DFT results

With DFT-r2SCAN, we obtain for migration of the H interstitial in hexagonal HfB2 (P6/mmm) (at the energy maximum along the (001) in-plane migration path, H 2-fold coordinated by B) a vibrational quantum of H for the lower of two modes orthogonal to the reaction coordinate (rigid host) of 202 meV and a higher vibrational energy ħω of H perpendicular to the migration path (host atoms fixed) of 256 meV.